baddeleyite-type HfO<sub>2</sub>, Y<sub>Hf</sub>; r²SCAN; d<sub>NN</sub>(Y–O) at q = +1: 2.17 Å; magnitude of the Y displacement from its lattice site for defect charge +1: 0.19 Å; d<sub>NN</sub>(Y–O) at q = 0: 2.16 Å; magnitude of the Y displacement from its lattice site for defect charge 0: 0.11 Å
first intermediate in the aqueous cleavage of the Si-O bond of Si(OH)3-OSn(OH)3 (a cluster model of a silicate of Sn) by HF with H3O⁺, 3 further explicit waters, etchant at 1 mol/L, its parts already together, associative path; at this point: adduct; ωB97M-V/SMD//B3LYP-D4; Wiberg bond index of the Si–O bond to the leaving group: 0.59; partial charge on the central Si from IAO population analysis: 1.90 e; leaving-oxygen IAO charge: -1.02 e; Wiberg bond order (WBO) of the new silicon–fluorine bond: 0.48
amorphous Si<sub>3</sub>N<sub>4</sub> with surface densities of 4.3 NH<sub>2</sub> and 4.3 NH per nm², MoO2Cl2 adsorbed on a full inhibitor layer of benzoic acid (bound by PhCOOH + NH2* → C7H5O2* + NH3; 4.3 per nm²), in-plane cell area 1.16 nm², pressure of the gas 10 Pa; transition-state theory on rev-vdW-DF2//r2SCAN+rVV10 (remark: not checked against measurements; one patch of a glass that a learned potential made; the slab has a lower form; with estimated vibrations); log10 of the equilibrium site occupancy (fraction of sites) by the intact molecule at 400 °C, neglecting reactions: -10.8
Si [Fd-3m], interstitial B at the perfect screw dislocation, Burgers vector 1/2⟨110⟩, line along ⟨110⟩, core structure: glide set, reconstructed with a double period, one defect per 15.4 Å of line; r²SCAN (remark: this method missed its lab check); defect–dislocation interaction energy at E<sub>F</sub> = E<sub>g</sub>/2 above the VBM, attraction counted as positive, charge -1 at the core and +1 in bulk: 2.30 eV; defect–dislocation binding energy for q = +1, positive for attraction: 1.60 eV; defect–dislocation binding energy for q = -1, positive for attraction: 2.80 eV
gaseous RuO2Br, name: bromodioxoruthenium; ωB97M-V//ωB97X-D3(BJ); anion relaxation energy (E<sub>relaxed</sub> − E<sub>neutral</sub> geometry): -0.25 eV
adsorption system of NH<sub>3</sub> on hydroxylated Al<sub>2</sub>O<sub>3</sub>(0001) (α phase), 15.3 bridging OH nm^-2, non-dissociative adsorption, θ = 0.73 nm⁻²; rev-vdW-DF2//r2SCAN+rVV10 (remark: not checked against measurements); E<sub>ads</sub> (negative for stable adsorption): -0.51 eV
anatase (TiO<sub>2</sub>), Al<sub>Ti</sub>, charge 0, spin 1/2, about Cs symmetry, nucleus: O with 1 Al at 1.94 Å and 2 Ti at 2.07 to 2.28 Å, with the most spin; r2SCAN on HSE06 geometries (remark: a lower, rearranged state exists; in a test radical the isotropic part was over 25% off the all-electron value); isotropic ¹⁷O hyperfine constant A<sub>iso</sub>: -98.0 MHz; anisotropic part b of the ¹⁷O hyperfine interaction (A∥ = a<sub>iso</sub> + 2b): -121 MHz
3R-InSe, P<sub>i</sub>; r2SCAN+rVV10 with HSE06 band edges (remark: a lower state may be missing); (+1/0) CTL above the VBM: 0.27 eV; (+1/0) CTL below the CBM: 0.88 eV; (0/-1) CTL above the VBM: 0.68 eV; (0/-1) CTL below the CBM: 0.47 eV
amorphous ternary oxide containing gallium and zinc in a mole ratio of 1 to 2, Ga atom (bonded to 4 O at 1.80 to 1.90 Å), sample 2, generated by quenching, no defect introduced; LAK on r2SCAN geometries (remark: such values missed their lab check; a learned potential made the glass; the sign means little, as η is near 1); ⁷¹Ga quadrupolar coupling constant C_Q: 14.0 MHz
gaseous RuOCl3, name: trichlorooxoruthenium; CCSD(T)//ωB97X-D3(BJ) (remark: not checked against measurements); vertical ionization potential: 9.90 eV; adiabatic ionization energy: 9.76 eV; vertical electron affinity EA_v: 3.49 eV; adiabatic electron affinity EA_ad: 3.91 eV; anion vertical electron detachment energy (VEDE): 4.04 eV
amorphous SiO<sub>2</sub> surface carrying 4.1 × 10¹⁴ OH/cm², band of the N-C stretch of CH2 bonded to C and N (mixed with the N-C stretch of CH3 bonded to N; skeletal bend at Hf bonded to three N and O; one mode per cell) at the reacting site before the step O-H* + O-Hf(NEtMe)3* → (O)2Hf(NEtMe)2* + HNEtMe (earlier: Hf(NEtMe)4 binds at O-H and loses NEtMe as HNEtMe), cell covering 1.5 square nanometres; r2SCAN+rVV10 (remark: such values missed their lab check in r2SCAN+rVV10; one small patch, and a learned potential made the glass); ν̃_harm: 1169 cm⁻¹
tetragonal (P42/nmc) ZrO2 with Nb on 12.5% of the cation sites and compensating vacancies on 3.12% of the cation sites, stress-free, one quasi-random Zr27Nb4O64 cell; r2SCAN+rVV10 (remark: not checked against measurements); shortest lattice parameter of the pseudocubic cell: 5.060 Å; intermediate pseudocubic lattice constant: 5.075 Å; longest pseudocubic axis: 5.227 Å
the gas-phase dissociation RhCl2(OH) → RhCl(OH) + Cl; B2GP-PLYP-D3(BJ)//ωB97X-D3(BJ) (remark: not checked against measurements; a ground state's spin is unsure); energy required to break the bond at T = 0 K: 2.45 eV
a free-standing (010) film of 5 cation layers cut from monoclinic (P21/c) ZrO2, bare; r2SCAN+rVV10 (remark: not checked against measurements; it may have no barrier to the lower form; only metastable); surface excess stress parallel to the cell edge of length 5.13 Å (positive values indicate tension): 1.02 N/m; surface stress τ transverse to the 5.13 Å unit-cell edge (τ > 0 tensile): 2.61 N/m; magnitude of the surface shear stress along the 5.13 Å cell edge: 0.24 N/m
a-In–Ga–Zn–O with cation ratio In:Ga:Zn = 1:3:6, O atom (bonded to 1 Ga and 2 Zn at 1.82 to 1.92 Å), sample 1, generated by quenching, no defect introduced; r2SCAN with semicore states (remark: such values missed their lab check; a learned potential made the glass); ¹⁷O NMR quadrupolar coupling parameter C_Q: 5.79 MHz
a-In–Ga–Zn–O with cation ratio In:Ga:Zn = 3:1:2, In atom (bonded to 5 O; 2.42 Å from the defect) at an O vacancy (charge +2; the missing O was bonded to 3 In and 1 Zn; nearest metals In at 2.4 Å, In at 2.4 Å, In at 2.4 Å, Zn at 2.9 Å and In at 3.2 Å); LAK on r2SCAN geometries (remark: such values missed their lab check, which had only other elements; a learned potential made the glass); C_Q (e²qQ/h) of ¹¹⁵In: 249 MHz
breakdown of Co(CO)<sub>2</sub>(NO) already adsorbed on Co/Si-terminated CoSi(100) into Co(CO)<sub>2</sub>* and NO*; optB88-vdW//rev-vdW-DF2 (remark: the same calculation in rev-vdW-DF2 missed its lab check; no saddle was found on the path); barrier along the proposed path, relative to the adsorbed reactant: 0.24 eV
AlCl2* + CuI* -> AlCl2I* + Cu* on Al-terminated θ-CuAl2 (001); rev-vdW-DF2 (remark: this method puts whole depositions too far uphill; the surface itself rearranges); reaction energy relative to isolated adsorbed species, without coadsorbate interactions: 0.18 eV
the reaction CH3OH* + Br* → CH3O* + HBr* on Mo(321); harmonic transition-state theory on RPBE//rev-vdW-DF2; log₁₀(k<sub>1</sub>/s⁻¹), forward step, per site with θ = 1 for each adsorbed reactant, T = 200 °C: 0.6; log₁₀(k<sub>1</sub>/s⁻¹), forward step, per site with θ = 1 for each adsorbed reactant, T = 300 °C: 2.8; log₁₀(k<sub>1</sub>/s⁻¹), forward step, per site with θ = 1 for each adsorbed reactant, T = 400 °C: 4.3; log10 of the site-normalized backward rate constant in s⁻¹ at unit coverages, 300 °C: 10.8
CH2CHCH2 adsorbed on Si-terminated IrSi(011) (axes b < a < c); r2SCAN+rVV10//rev-vdW-DF2 (remark: the same calculation in rev-vdW-DF2 missed its lab check); formation energy referenced to gas-phase CH<sub>4</sub> and H<sub>2</sub>: 1.91 eV
Al(C<sub>2</sub>H<sub>5</sub>)<sub>3</sub>(ads) on (Al,Sc)-terminated Al<sub>3</sub>Sc(111) with preadsorbed Al (16.4 nm⁻²), 1.16 nm² of surface per periodic cell; RPBE//rev-vdW-DF2 (remark: the same calculation in rev-vdW-DF2 missed its lab check on clean surfaces; the surface itself rearranges; an adsorbed state may be short-lived); adsorption energy (negative values indicate binding): -0.36 eV; change in adsorbate binding energy from the clean surface (positive = weakened, negative = strengthened): -0.31 eV
PtCp adsorbed on Si-terminated PtSi(011) (axes b < a < c); optB88-vdW//rev-vdW-DF2 (remark: the same calculation in rev-vdW-DF2 missed its lab check); formation energy (reference species: Pt(s), CH<sub>4</sub>(g), H<sub>2</sub>(g)): 4.91 eV
bare GaN(10-10), etch step *NH + HBr(g) → Br (on 1 Ga) + *NH-H (HBr splitting its H-Br bond; once the site has reacted with 1 HBr), 0.99 nm² cell; r2SCAN+rVV10; shift in the cell's outward dipole moment in the adsorbed-product state, referenced to the surface before the step: -0.15 e Å
β-Ga<sub>2</sub>O<sub>3</sub>, (C<sub>O</sub> + H<sub>i</sub>) complex, charge 0, spin 1/2, on the O site with 3 Ga at a mean 1.91 Å, about Cs symmetry, nucleus: Ga with 4 O at 1.83 to 1.87 Å, 3.51 Å from the atom with the most spin, mean of 2 alike; DD-PBE0 on HSE06 geometries (remark: this charge is never the stable one; the isotropic part lacks core polarization); isotropic hf interaction constant a of ⁶⁹Ga: -7.55 MHz; ⁶⁹Ga anisotropic hyperfine parameter b (A∥ = a + 2b): 0.30 MHz